We ran optB88-vdW on CsKIn2O2 (space group No. 8) (shear strain of +1.2% between the [001] and [010] directions) and found that its strain energy is 0.215 meV/atom and its shear stress is 0.214 GPa.